Crystal, Space group, Theory, Result
Pd₄SrGe, "C2/m, No. 12", r2SCAN, L* (CIELAB colour) 77; CIELAB a* 2; yellowness (b*) 3; C* (CIELAB color) 4
Pt3Te2, C2/c, r2SCAN, shear modulus μ 46.2 GPa; Young modulus 125 GPa; Poisson ratio 0.35; density ρ 13.9 g/cc; bulk modulus B 137 GPa; AU 0.43